Computed values

With DFT (LDA), we obtain for polar orthorhombic (Pca2_1) Hf0.5Zr0.5O2, Y on 3.12% of cation sites, Ga on 3.12% of cation sites, compensating O vacancies on 1.56% of O sites (fully relaxed, single Hf15Zr15YGaO63 SQS) (remark: not checked against measurements) a mean optical permittivity of 5.26.

Calculations on monoclinic ZrO2 with hybrid DFT (HSE06) yield an on-site force constant of Zr (softest direction) of 21.7 eV/Å², an on-site force constant of Zr (intermediate direction) of 23.5 eV/Å² and an on-site force constant of Zr (stiffest direction) of 23.9 eV/Å².

With HSE06 (partly with r2SCAN force constants) + T-matrix and Boltzmann transport, we obtain for H_As in cubic AlAs (q = 0, H displaced into an interstitial–vacancy-like geometry, n_def = 1 × 10²⁰ cm⁻³) (remark: the same calculation in r2SCAN missed its lab check) a lattice thermal conductivity at 300 K (free paths limited by boundaries to 20 nm) of 6.22 W/(m K), a lattice thermal conductivity at 300 K (free paths limited by boundaries to 100 nm) of 11.3 W/(m K) and a lattice thermal conductivity at 300 K (free paths limited by boundaries to 1000 nm) of 18.2 W/(m K).

Calculations on the band of the antisymmetric deformation of CH3 bonded to Si (6 modes per cell) at the reacting site after the step N-H* + SiMe3(NMe2) → N-SiMe3* + HNMe2 on Si(100)-(2×1), with one NH2 and one H on each dimer, and every NH2 on the same side of the row (1.2 nm² cell) with rev-vdW-DF2 (remark: the product may have lower forms) yield a harmonic wavenumber (intensity-weighted mean) of 1403 cm-1.

Calculations on a Ga atom (bonded to 5 O; 2.79 Å from the defect) at interstitial H (charge -1; as a hydroxyl; nearest metals Ga at 2.5 Å, In at 2.6 Å, Ga at 2.8 Å, In at 3.2 Å and In at 3.3 Å) in amorphous indium-gallium oxide (1:1 In:Ga) with LAK on r2SCAN geometries (remark: such values missed their lab check; a learned potential made the glass; metals trap two of the electrons, and in HSE06 such forms are almost never as stable as charge +1) yield a quadrupole coupling C_Q of ⁷¹Ga of 17.4 MHz.

With DFT (LDA), we obtain for Sr-doped polar orthorhombic ZrO2 (Pca2₁) with Sr on 3.12% of cation sites and charge-compensating vacancies on 1.56% of O sites ((111) film, in-plane biaxial strain +3%, a single quasi-random Zr31SrO63 configuration) (remark: not checked against measurements) a mean static permittivity (at fixed strain) of 34.1, a static permittivity normal to the film (at fixed strain) of 37.1, a mean optical permittivity of 5.41, a static permittivity along the long axis a (at fixed strain) of 23.7, a static permittivity along b (at fixed strain) of 33.4 and a static permittivity along the polar axis c (at fixed strain) of 45.3.

With DFT (r2SCAN), we obtain for an In atom (bonded to 6 O; 3.41 Å from the defect) at interstitial H (charge -1; as a hydroxyl; nearest metals Ga at 2.4 Å, In at 2.8 Å, In at 3.0 Å, In at 3.1 Å and In at 3.1 Å) in non-crystalline In–Ga–Zn oxide with [In]:[Ga]:[Zn] = 10:1:1 (remark: such values missed their lab check, which had only other elements; a learned potential made the glass; metals trap two of the electrons, and in HSE06 such forms are almost never as stable as charge +1; includes a lasting rearrangement of the glass) a quadrupole coupling C_Q of ¹¹⁵In of -141 MHz and a field-gradient asymmetry η of 0.60.

Calculations on the gas-phase dissociative electron attachment e⁻ + CrO2HEt → Cr(O)HEt⁻ + O with CCSD(T)//ωB97X-D3(BJ) (remark: not checked against measurements; some of this molecule's thresholds have a large triples correction) yield a thermochemical threshold energy at 0 K of 4.21 eV.

Calculations on a Si dangling bond (backed by one Ge, one O and one Si) with added F near the interface of HfO2/SiO2 on Si0.5Ge0.5(001) strained to Si (0.6 Å into the Si0.5Ge0.5 from interface 1, the upper (001) face of Si0.5Ge0.5 against SiO2) with hybrid DFT (HSE06) (remark: one site in one model; the site was built around H, so may be tight; a lower structure may be missing; not checked against measurements) yield a passivation reaction energy (negative if exothermic) exchanging atoms with F2 molecules (Fermi level at mid-gap of Si0.5Ge0.5) of -5.20 eV and a passivation reaction energy (negative if exothermic) from HF, releasing 1/2 H2 (Fermi level at mid-gap of Si0.5Ge0.5) of -2.29 eV.

Calculations on an O atom (bonded to 1 Si at 1.60 Å and 1 Hf at 1.94 Å with an angle of 104°; 0.5 Å into the amorphous SiO2 from the SiO2/HfO2 interface nearest the channel's upper face) in a stack of HfO2/SiO2 on Si(001) (model 2) with r2SCAN ΔSCF on HSE06 geometries (remark: atoms' shifts narrowly missed their lab check; one small model of the interface) yield a core-level O 1s binding-energy shift (relative to the mean line inside the amorphous SiO2 on the channel's upper face) of -1.27 eV.

With r2SCAN+rVV10, we obtain for a proton bound to O at the 180° domain wall on (11-20) in R3c LiTaO3 (the Y wall, charge +1, defect at (0.25, 0.625, 0.875) of the non-polar parent's rhombohedral cell, one defect per 81 Å² of wall) (remark: not checked against measurements; uncorrected for its images' field, which can attract the wall) a barrier for the wall to step through the defect (easier direction) of 0.056 eV, a barrier for the wall to step through the defect (harder direction) of 0.068 eV, a highest overall climb for the wall to pass the defect (easier direction) of 0.653 eV and a highest overall climb for the wall to pass the defect (harder direction) of 0.669 eV.

With optB88-vdW//rev-vdW-DF2, we obtain for the orthorhombic RhSi(201) surface (space group Pnma) (outer planes as cut: Si/Si/Rh/RhSi at depths of 0.0/0.4/0.7/1.0 Å, axes: 5.6 × 3.1 × 6.4 Å) (remark: not checked against measurements) a work function of 5.07 eV.

Calculations on CH3CH2CH3/t-MoSi2(112) (Si-terminated) with detailed balance with unit sticking on rev-vdW-DF2 (remark: this method missed its lab check on binding energies) yield a log10 of the desorption rate constant in s⁻¹ (200 °C) of 12.1, a log10 of the desorption rate constant in s⁻¹ (300 °C) of 12.5 and a log10 of the desorption rate constant in s⁻¹ (400 °C) of 12.7.

Calculations on an O atom (in CO; bonded to C) of reacted Ni(CO)4 (split into C3NiO3 (on Al and Ni) and CO (on Ni)) on bare NiAl (110) substrate (adsorbate coverage of 1.08 per nm²) with RPBE ΔSCF on r2SCAN+rVV10 geometries (remark: not checked against measurements; other products may be lower) yield a core-level O 1s binding-energy shift (relative to O bonded to C in gaseous Ni(CO)4, after adding the adsorbate-free surface's work function) of -3.13 eV.

Calculations on the gas-phase dissociative ionization e⁻ + HfMeCl → HfCl⁺ + CH3 + 2 e⁻ with ωB97M-V//ωB97X-D3(BJ) (remark: not checked against measurements; spin-contaminated) yield a thermochemical threshold energy at 0 K of 10.06 eV.

With optB88-vdW//r2SCAN+rVV10, we obtain for the reaction Ru(EtCp)2 → C14H17Ru* + H* (by C-H scission, with the H going to the surface's N; Ru(EtCp)2 = bis(ethylcyclopentadienyl)ruthenium) on clean (100) surface of TiN (in-plane cell area 1.16 nm²) (remark: r2SCAN+rVV10 missed its lab check on barriers; crowded by its periodic images; its electronic state is in doubt) an activation barrier (from the adsorbed state) of 1.06 eV.

Calculations on orthorhombic Pd3S (space group Cmcm) (r2SCAN-optimized geometry with lattice parameters b < c < a) with r2SCAN + Boltzmann transport with a constant mean free path (remark: not checked against measurements) yield a transverse orbital magnetoresistance Δρ/ρ (averaged over three axes, with field times mean free path at 100 T nm) of 3.9 %, a transverse orbital magnetoresistance Δρ/ρ (averaged over three axes, with field times mean free path at 1000 T nm) of 68 %, a longitudinal orbital magnetoresistance Δρ/ρ (averaged over three axes, with field times mean free path at 100 T nm) of 1.8 % and a longitudinal orbital magnetoresistance Δρ/ρ (averaged over three axes, with field times mean free path at 1000 T nm) of 29 %.

With transition-state theory on PBE0-D3(BJ), we obtain for the gas-phase reaction YCp3 + H2O → YCp2(OH) + CpH (remark: not checked against measurements; the saddle lies below the separated products; the barrier from the reactants' complex may be much higher) a log10 of the rate per molecule in s⁻¹ under 100 Pa of the co-reactant (200 °C) of 2.3, a log10 of the rate per molecule in s⁻¹ under 100 Pa of the co-reactant (300 °C) of 2.4 and a log10 of the rate per molecule in s⁻¹ under 100 Pa of the co-reactant (400 °C) of 2.5.

Calculations on the reaction of gaseous RuCl2(CO)3 with 4 Al(CH3)3(g) to give solid RuAl2, 2 Al(CH3)2Cl(g), 3 CO(g) and 8 CH3(g) with RPBE//rev-vdW-DF2 (remark: this method missed its lab check, putting depositions too far uphill) yield an electronic reaction energy of 11.05 eV, a reaction free energy with each gas at 1 bar (200 °C) of 5.15 eV, a reaction free energy with each gas at 1 bar (300 °C) of 4.09 eV and a reaction free energy with each gas at 1 bar (400 °C) of 3.05 eV.

With transition-state theory on PBE0-D3(BJ), we obtain for the gas-phase reaction BH3 + HF → BH2F + H2 (remark: not checked against measurements; the barrier from the reactants' complex may be much higher) a log10 of the rate per molecule in s⁻¹ under 100 Pa of the co-reactant (200 °C) of 1.1, a log10 of the rate per molecule in s⁻¹ under 100 Pa of the co-reactant (300 °C) of 1.5 and a log10 of the rate per molecule in s⁻¹ under 100 Pa of the co-reactant (400 °C) of 1.8.

Calculations on a surface S atom (bonded to H and Zn, and to Hf of the adsorbate; 0.3 Å below the adsorbate-free surface's top heavy atom; one of 2 alike) beside the adsorbed product of the step S-H* + HfCl4 → S-HfCl3* + HCl on zinc-blende ZnS(110), with one H2S for each top Zn, a third of them split into SH and H (adsorbate coverage of 0.82 per nm²) with r2SCAN ΔSCF on r2SCAN+rVV10 geometries (remark: its lab check passed, but had no case like this; the surface is metastable, as it has a lower form; the product may have lower forms) yield a core-level S 2p3/2 binding energy (from the vacuum level of the adsorbate-free surface, calibrated to one measured line) of 167.17 eV, a core-level S 2p3/2 binding-energy shift (relative to the substrate's own line) of 0.80 eV, an initial-state part of the S 2p3/2 shift (relative to the substrate's own line) of 0.04 eV and a final-state (screening) part of the S 2p3/2 shift (relative to the substrate's own line) of 0.76 eV.

With harmonic transition-state theory on rev-vdW-DF2, we obtain for CHCHCHCHCCHC(ads) → CHCCHCHCCHC(ads) + H(ads) on the Ru(10-11) surface (remark: this method missed its lab check on barriers; close to its periodic image, so may depend on the cell's size) a log10 of the forward rate constant in s⁻¹ (200 °C) of 11.2, a log10 of the forward rate constant in s⁻¹ (300 °C) of 11.5, a log10 of the forward rate constant in s⁻¹ (400 °C) of 11.7 and a log10 of the backward rate constant in s⁻¹ (300 °C, per site at unit coverages) of 6.3.

With hybrid DFT (HSE06), we obtain for interstitial Co in zinc-blende GaP (space group F-43m) (remark: a lower state may be missing; less sure for a partly filled d or f shell; a charge may not be stable; this method missed its lab check) a transition level above valence band (0/-1) of 2.23 eV and a transition level below conduction band (0/-1) of 0.03 eV.

With PBEsol on r2SCAN+rVV10 geometries, we obtain for free-standing rs-GaN(110) (bulk space group Fm-3m, thickness of 12 cation layers) (zero adsorbate coverage) (remark: not checked against measurements; it may have no barrier to the lower form; only metastable) a surface energy (mean of both faces) of 1.36 J/m², an energy relative to the bulk wurtzite (P63mc) phase of 1051.3 meV per cation and a magnitude of the difference between its faces' vacuum levels of 0.00 eV.

With DFT (r2SCAN), we obtain for Si-terminated C54 TiSi2(010) with one adsorbed F atom per cell (cut with its top layer 0.72 Å above the next (Ti) layer, 163 Å² surface cell, with a the shortest axis and c the longest) (remark: the bare face reconstructs in this cell) a mean Ti-F bond length between added atoms and the substrate of 1.79 Å.

With PBE0-D3(BJ)/SMD//B3LYP-D4, we obtain for the aqueous process that converts HBr + Al(OH)2(OAl(OH)2(H2O))(H2O) to AlBr(OH)2(H2O) + Al(OH)3(H2O) (1 M undissociated species in pure water, implicit solvent only) (remark: checked against only a few measurements) a Gibbs energy of reaction at 25 °C of 1.1 kJ/mol.

Calculations on a free-standing 0.86 nm diameter [10-10] nanowire of Co (space group P63/mmc) (24 atoms per repeat, 300 K, current along the wire) with r2SCAN on rescaled PBEsol geometries (remark: not checked against measurements; a lower magnetic state may have been missed) yield a ballistic conductance of 5.98 G₀, a ballistic conductance per cross-sectional area of 0.779 ×10¹⁵ S/m², a ratio to the bulk's ballistic conductance per area of 0.757, a ratio to the bulk's conductivity (at the same constant relaxation time) of 0.694 and a share of the ballistic conductance in the majority spin channel of 63 %.

With B3LYP-D4/C-PCM with no outer waters, we obtain for [Hf(C2O4)(OH)3(H2O)]- (solvent: water) (distorted octahedral, singlet, ligand bound by 2 carboxyl O; ligand, in any protonation state: oxalate) a highest harmonic wavenumber of 3848 cm-1.

With transition-state theory on optB88-vdW//r2SCAN+rVV10, we obtain for hydridodimethylaluminium adsorbed on methylated amorphous SiO2 (a model of SiOCH), with 2.8 Si-CH3 and 1.4 OH per nm² (1.45 nm² cell) (remark: not checked against measurements; one patch of a glass that a learned potential made; the slab may have a lower form) a Arrhenius activation energy of molecular desorption (250 °C) of 1.03 eV, a log10 of the rate constant of molecular desorption in s⁻¹ (150 °C) of 5.4, a log10 of the rate constant of molecular desorption in s⁻¹ (250 °C) of 7.8, a log10 of the rate constant of molecular desorption in s⁻¹ (350 °C) of 9.4 and a log10 of the rate constant of molecular desorption in s⁻¹ (450 °C) of 10.5.

With r2SCAN-D4//ωB97X-D3(BJ), we obtain for the gas-phase DEA reaction SiH3I + e⁻ → SiH3 + I⁻ (remark: not checked against measurements) a thermochemical threshold energy at 0 K of 0.03 eV.

Calculations on the reaction O-H* + Hf(NMe2)4 → O-Hf(NMe2)3* + HNMe2 (Hf(NMe2)4 = tetrakis(dimethylamido)hafnium) at a full inhibitor layer of aniline (bound by aniline + OH* → C6H6N* + H2O; 4.2 per nm²), less one molecule per cell, on Cu2O(100) with 5.6 bridging OH/nm² (model of native copper oxide) (1.43 nm² supercell, gas pressure 10 Pa) with transition-state theory on rev-vdW-DF2//r2SCAN+rVV10 (remark: not checked against measurements; with estimated vibrations) yield a Arrhenius activation energy of the reaction from the adsorbed state (250 °C) of 1.62 eV, a log10 of the rate constant of the reaction from the adsorbed state in s⁻¹ (250 °C) of -6.9, a log10 of the reverse rate constant in s⁻¹ (250 °C) of 10.0 and a log10 of the reaction probability per collision (250 °C) of -19.6.

Calculations on an O atom (bonded to 2 In and 2 Zn; 2.99 Å from the defect) at an O vacancy (charge +2; the missing O was bonded to 1 In, 1 Ga and 2 Zn; nearest metals Ga at 2.0 Å, Zn at 2.1 Å, Zn at 2.6 Å, In at 2.7 Å and Zn at 3.2 Å) in non-crystalline In–Ga–Zn oxide with [In]:[Ga]:[Zn] = 1:1:4 with LAK on r2SCAN geometries (remark: such values missed their lab check; a learned potential made the glass; includes a lasting rearrangement of the glass) yield a quadrupole coupling C_Q of ¹⁷O of 3.67 MHz.